{"formula": "amorphous HfO2 on monolayer WS2", "case": "S vacancy (charge -1; spin moment 1 μB; 1.5 Å into the monolayer WS2 from the interface; nearest its centre are W at 2.3 Å, W at 2.4 Å and W at 2.5 Å) in a stack", "xc": "PBEsol on HSE06+D3(BJ) geometries", "remark": "atoms' shifts narrowly missed their lab check; one small model of the interface", "initial-state W 4f binding-energy shift caused by the defect (one atom 2.3 Å from the defect's centre) [eV]": -0.47, "initial-state W 4f binding-energy shift caused by the defect (one atom 2.4 Å from the defect's centre) [eV]": -0.72, "initial-state W 4f binding-energy shift caused by the defect (one atom 2.5 Å from the defect's centre) [eV]": -0.68, "initial-state S 2p binding-energy shift caused by the defect (mean over 2 atoms 3.0 Å from the defect's centre) [eV]": -0.35, "initial-state S 2p binding-energy shift caused by the defect (mean over 3 atoms 3.1 Å from the defect's centre) [eV]": -0.37, "initial-state S 2p binding-energy shift caused by the defect (one atom 3.2 Å from the defect's centre, the lower in value of 2 sorts there) [eV]": -0.59}
{"formula": "amorphous In-Ga-Zn oxide (In:Ga:Zn = 2:1:3)", "case": "Zn atom (bonded to 4 O; 3.77 Å from the defect) at interstitial H (charge -1; as H on metal; nearest metals Zn at 1.7 Å, Zn at 1.8 Å, Zn at 1.9 Å, Ga at 3.5 Å and In at 3.5 Å)", "xc": "r2SCAN meta-GGA", "remark": "not checked against measurements; a learned potential made the glass; usually not the lowest form at this charge; includes a lasting rearrangement of the glass; without the cell's charged background, about 0.2 eV higher per unit of positive charge; with the core hole its sign may differ", "initial-state Zn 1s binding-energy shift (relative to its element's mean in the defect-free film) [eV]": 0.37, "initial-state Zn 1s binding-energy shift (relative to the same atom without the defect) [eV]": 0.06}
{"formula": "gaseous BMeF", "case": "name: fluoro(methyl)boron", "xc": "binary-encounter-Bethe (BEB) theory on G0W0 levels//ωB97X-D3(BJ)", "remark": "not checked against measurements", "total electron-impact ionization cross section at 70 eV [Å²]": 5.98, "total electron-impact ionization cross section at 100 eV [Å²]": 5.97, "total electron-impact ionization cross section at 200 eV [Å²]": 4.92, "total electron-impact ionization cross section at 500 eV [Å²]": 3.00, "total electron-impact ionization cross section at 1000 eV [Å²]": 1.85}
{"formula": "2H-AlN", "case": "Hf_{Al}-S_{N}, charge +1, spin 1/2, about Cs symmetry, nucleus: Al with 3 N at 1.85 to 1.86 Å and 1 S at 2.21 Å, 3.83 Å from the atom with the most spin", "xc": "PBEsol on HSE06 geometries", "quadrupole coupling eQVzz/h of ²⁷Al [MHz]": 10.8, "net spin on the atom (in its Voronoi cell) [electrons]": 0.025}
{"formula": "association complex formed by TaH2(CH3)Cl2 and AlH3 in the gas phase before they exchange ligands to yield TaH3Cl2 and AlH2(CH3)", "case": "S = 0", "xc": "ωB97X-D3(BJ)", "Ta-C distance (bond that the reaction breaks) [Å]": 2.14, "Ta-C Mayer bond order (bond that the reaction breaks)": 1.16, "Al-H distance (bond that the reaction breaks) [Å]": 1.71, "Al-H Mayer bond order (bond that the reaction breaks)": 0.43, "Ta-H distance (bond that the reaction forms) [Å]": 1.89, "Ta-H Mayer bond order (bond that the reaction forms)": 0.49}
{"formula": "nickel silicide (Ni3Si)", "sg": "#221", "case": "vacancy-mediated migration of Cr, Ni-site substitutional–vacancy pair, vacancy also on the Ni site", "xc": "PBEsol on r2SCAN geometries", "remark": "not checked against measurements", "solute-vacancy binding energy (positive if they attract) [eV]": 0.00}
{"formula": "added bromine atom in amorphous WSi2", "case": "averaged over cells, excluding ZPE", "xc": "RPBE on rescaled r2SCAN geometries", "remark": "not checked against measurements; leaves out a cell with no converged saddle; for H in metallic glasses such barriers are mostly above the measured ones; a learned potential made the glass", "activation energy of permeation (per atom, from Br2 gas) [eV]": 5.21}
{"formula": "OsAl", "sg": "Pm-3m", "case": "dissolved W, rich limits set by the pure elements or spontaneous vacancies, ignoring other compounds", "xc": "r2SCAN meta-GGA", "remark": "this method missed its lab check", "equilibrium activation energy of diffusion by Al vacancies, from its most stable site (Os-rich) [eV]": 7.94, "equilibrium activation energy of diffusion by Al vacancies, from its most stable site (Al-rich) [eV]": 8.82}
{"formula": "the reaction cod* → cyclo[CCH2CH2CHCHCH2CH2CH]* + H* on Rh(100)", "case": "cod: 1,5-cyclooctadiene", "xc": "rev-vdW-DF2", "remark": "this method missed its lab check", "activation barrier from the adsorbed reactant [eV]": 0.37, "energy of the transition state relative to the gas-phase reactant [eV]": -1.99}
{"formula": "Nb", "sg": "#229", "case": "(110)[1-10] shear loading, all other σij = 0", "xc": "r2SCAN meta-GGA", "lowest phonon frequency (over a small supercell's wavevectors without the translations, negative if imaginary, at 3.5% shear strain) [THz]": 2.18}
{"formula": "bare Ti(0001)", "case": "surface Ti atom (bonded to 11 Ti, and to Mo and Cl of the adsorbate; 0.3 Å below the adsorbate-free surface's top heavy atom) beside the adsorbed product of the step MoCl5 → MoCl4* + Cl*, coverage 0.84 per nm²", "xc": "r2SCAN+rVV10", "remark": "the product may have lower forms", "shortest bond length Ti-Ti [Å]": 2.64, "longest bond length Ti-Ti [Å]": 3.80, "bond length Ti-Mo (to the adsorbate) [Å]": 2.39, "bond length Ti-Cl (to the adsorbate) [Å]": 2.63}
{"formula": "β-Si3N4(0001) bearing 6.0 OH and 6.0 NH per nm², following the adsorption of 5.3 HCl per nm²", "case": "1.50 nm^2 surface supercell", "xc": "r2SCAN+rVV10", "remark": "a rebuilt layer, which a real surface needn't reach; the starting surface has a lower form", "number of broken back bonds in the cell": 4}
{"formula": "wurtzite CdSe (P63mc) with Ga on 2.78% of the Cd sites (4.9×10²⁰ cm⁻³)", "case": "periodic array of neutral dopants, at the undoped r2SCAN+rVV10 lattice, no spin-orbit coupling", "xc": "TASK on r2SCAN geometries", "remark": "the same calculation in HSE06 missed its lab check", "optical effective mass along c (undoped host with as many electrons in rigid bands) [m_e]": 0.311, "optical effective mass perpendicular to c (undoped host with as many electrons in rigid bands) [m_e]": 0.357}
{"formula": "decomposition of surface-bound HCHO to surface-bound HCO and H on Mo(110) with 10.7 coadsorbed O atoms per nm²", "case": "cell cross-section 1.12 nm^2", "xc": "rev-vdW-DF2", "remark": "this method missed its lab check on clean surfaces' barriers; the layer has a lower arrangement that the search missed; any barrier to entering the layer is left out", "energy of the transition state relative to the gas-phase reactant [eV]": -1.17}
{"formula": "gaseous RhCl3", "case": "name: rhodium trichloride", "xc": "G0W0@ωB97X-D3(BJ)//ωB97X-D3(BJ)", "remark": "not checked against measurements; a ground state's spin is unsure", "binding energy of occupied level 7 (counted from the highest, with levels of like energy grouped) [eV]": 14.3, "binding energy of occupied level 8 (counted from the highest, with levels of like energy grouped) [eV]": 25.1, "binding energy of occupied level 9 (counted from the highest, with levels of like energy grouped) [eV]": 25.3}
{"formula": "amorphous gallium zinc oxide with an atomic Ga:Zn ratio of 2:1", "case": "O atom (bonded to 2 Ga and 1 Zn; 2.20 Å from the defect) at interstitial H (charge -1; as a hydroxyl; nearest metals Ga at 2.5 Å, Zn at 2.5 Å, Zn at 2.5 Å, Ga at 3.0 Å and Ga at 3.0 Å)", "xc": "LAK on r2SCAN geometries", "remark": "such values missed their lab check; a learned potential made the glass; metals trap two of the electrons; includes a lasting rearrangement of the glass", "quadrupole coupling C_Q of ¹⁷O [MHz]": 5.98}
{"formula": "HI on Al/Co-terminated CoAl(110) in the presence of preadsorbed iodine (3.3 × 10¹⁴ atoms/cm²)", "case": "cell cross-section 0.91 nm^2", "xc": "RPBE//rev-vdW-DF2", "remark": "the same calculation in rev-vdW-DF2 missed its lab check on clean surfaces", "adsorption energy (negative if bound) [eV]": -0.13, "change in adsorption energy from the clean surface (positive if weaker) [eV]": 0.01}
{"formula": "wurtzite CdSe", "sg": "P63mc", "case": "Ni on Cd's site", "xc": "r2SCAN+rVV10 with HSE06 band edges", "remark": "this method missed its lab check", "highest stable charge [e]": 1, "lowest stable charge [e]": 0.00}
{"formula": "decomposition of surface-bound SiH4 to surface-bound SiH3 and H on Ru(10-15) with 8.9 coadsorbed O atoms per nm²", "case": "cell cross-section 1.35 nm^2", "xc": "harmonic transition-state theory on RPBE//rev-vdW-DF2", "remark": "the layer rearranges into a higher form than its reference, and a lower one may exist; the search may have missed a lower arrangement of the layer; the saddle is mainly another motion than the bond's breaking", "log10 of the backward rate constant in s⁻¹ (300 °C, per site at unit coverages)": 7.0, "log10 of the reaction probability per collision from the gas (300 °C, if the layer doesn't block it)": -1.2}
{"formula": "(111) surface of CoSi2, terminated by a Si-Co-Si trilayer and initially bare, after adsorbing 12.8 Br per square nanometre", "case": "1.10 nm^2 surface supercell", "xc": "r2SCAN+rVV10", "remark": "a rebuilt layer, which a real surface needn't reach", "mean Bader charge before the modification (surface Si bonded to 1 Br of the added atoms) [e]": 0.41, "mean Bader charge after the modification (surface Si bonded to 1 Br of the added atoms) [e]": 0.68, "mean length of the intact back bonds to Co before the modification (surface Si bonded to 1 Br of the added atoms) [Å]": 2.264, "mean length of the intact back bonds to Co after the modification (surface Si bonded to 1 Br of the added atoms) [Å]": 2.379}
{"formula": "α-In2Se3-type monolayer In2SSe2 (S-In-Se-In-Se, bottom to top)", "case": "polar start, lower cation fourfold and upper cation sixfold coordinated, relaxed", "xc": "r2SCAN+rVV10", "remark": "not checked against measurements; another form is lower than the polar one", "thickness between its outer atomic planes [Å]": 6.64, "height of the middle anion above the metals' mean [Å]": 0.402, "out-of-plane 2D polarization (positive upward) [pC/m]": -11.27, "electrostatic potential step (vacuum above minus below) [V]": -1.273}
{"formula": "h-BN", "sg": "P63/mmc", "case": "N on B's site, at the measured lattice, charge -1, spin 1/2, about Cs symmetry, nucleus: B with 3 N at 1.45 to 1.48 Å, 2.5 Å from the atom with the most spin, mean of 2 alike", "xc": "PBEsol on HSE06 geometries", "remark": "a lower, rearranged state exists", "isotropic ¹¹B hyperfine coupling a [MHz]": 10.6, "axial ¹¹B hyperfine coupling b (A∥ = a + 2b) [MHz]": 2.69, "quadrupole coupling eQVzz/h of ¹¹B [MHz]": 3.01, "net spin on the atom (in its Voronoi cell) [electrons]": 0.042}
{"formula": "reaction Al(EtCp)Cl* → Al(EtCp)* + Cl* on Al-terminated Ni2Al3(10-11)", "xc": "rev-vdW-DF2", "Al-Cl distance in the transition state (breaking bond) [Å]": 3.01, "magnitude of the transition state's imaginary frequency (rigid slab) [cm-1]": 24, "net Bader charge on the adsorbate in the transition state [e]": -0.87, "zero-point correction to the forward barrier [eV]": 0.06}
{"formula": "gas-phase ion-pair formation e⁻ + LaCl2(NHtBu) → LaCl2⁻ + NHtBu⁺ (rearranged) + e⁻", "xc": "PBE0-D3(BJ)//ωB97X-D3(BJ)", "remark": "not checked against measurements", "thermochemical threshold energy at 0 K [eV]": 7.70}
{"formula": "decomposition of surface-bound SiH(CH3)3 to surface-bound Si(CH3)3 and H on Ir(111) with 7.8 coadsorbed Cl atoms per nm²", "case": "cell cross-section 1.03 nm^2", "xc": "harmonic transition-state theory on rev-vdW-DF2", "remark": "this method missed its lab check on clean surfaces' barriers; the search may have missed a lower arrangement of the layer; any barrier to entering the layer is left out; may be too fast, as any rise to the separated fragments isn't counted", "log10 of the reaction probability per collision from the gas (300 °C, if the layer doesn't block it)": -6.0}
{"formula": "C on O's site near the interface of amorphous Al2O3 on amorphous InGa3Zn2O8", "case": "1.0 Å into the amorphous InGa3Zn2O8 from interface 1", "xc": "HSE06 hybrid DFT", "remark": "one site in one model; a metastable level; the glass itself may hold the carrier; a nearby site is lower; a lower state of another sort isn't counted; includes a wider rearrangement of the stack; an unsure charge correction; this method missed its lab check", "transition level above valence band of amorphous InGa3Zn2O8 (+4/+3) [eV]": 2.64}
{"formula": "reaction Al(iPr-amd)(C2H5)2* → Al(C2H5)2* + iPr-amd* on Al/Cu-terminated η2-CuAl(001) (axes b < c < a)", "case": "iPr-amd: N,N'-diisopropylacetamidinate", "xc": "r2SCAN+rVV10//rev-vdW-DF2", "remark": "this method puts whole depositions too far uphill", "reaction energy (each species adsorbed separately) [eV]": -0.67}
{"formula": "added nitrogen atom in amorphous Ru50Ta50", "case": "one cell, deepest site, nearby atoms: Ta (2.06, 2.07, 2.10, 2.16, 2.19 Å), ZPE omitted", "xc": "r2SCAN meta-GGA", "remark": "not checked against measurements; a most stable site has a host atom moved to another place, and a lower one may have been missed; a learned potential made the glass", "solution energy at the most stable site (per atom, from N2 gas) [eV]": -2.11}
{"formula": "lone Sn ad-atom on Pt(111)", "xc": "RPBE", "remark": "the same calculation in r2SCAN+rVV10 missed its lab check on barriers", "hopping diffusion barrier in the easiest direction [eV]": 0.161}
{"formula": "single aluminum vacancy near the interface of fully strained Al0.25Ga0.75N on (0001)-oriented GaN", "case": "Al0.25Ga0.75N side, 1.6 Å from interface 1, adjacent GaN (0001) with Ga polarity, 4 N bonded site", "xc": "HSE06 hybrid DFT", "remark": "one site in one model; this method missed its lab check", "isotropic N-14 hyperfine coupling of the atom with the most spin (charge state -1) [MHz]": 18.6}
{"formula": "monoclinic HfO2", "sg": "P21/c", "case": "La on Hf's site next to interstitial Cu, charge -1, spin 1/2, about C1 symmetry, nucleus: Cu with 3 O at 1.94 to 2.23 Å and 4 Hf at 2.59 to 2.77 Å, part of the defect and with the most spin", "xc": "DD-PBE0 on HSE06 geometries", "remark": "transition-metal guests' couplings missed their lab check; this charge is never the stable one; much of the isotropic part may be the PAW potential's error; the orbital term is left out, and may be large", "isotropic ⁶³Cu hyperfine coupling a [MHz]": 1846}
{"formula": "thermal ALD of TiSi2 on Si/Ti-terminated C54-TiSi2(131) (axes a < b < c) from Ti(N(CH3)2)3Cp, then SiH4, then H2", "case": "doses: 10 Pa for 2 s then 100 Pa for 10 s then 100 Pa for 10 s, with 5 s purges", "xc": "a mean-field microkinetic model on r2SCAN+rVV10//rev-vdW-DF2 (worse than guessing on published processes)", "remark": "this model missed its lab check; the precursor already loosens a ligand as it lands; the model has no sink for the precursor's carbon, so any that stays limits growth; saturation is unsure, as dense layers rebuild the surface; no growth of TiSi2, with solid Si3N4 favoured; that may be false, as this functional puts deposition too far uphill", "net Si growth per cycle (200 °C) [atoms/nm²]": 0.00, "net Ti growth per cycle (200 °C) [atoms/nm²]": 0.00}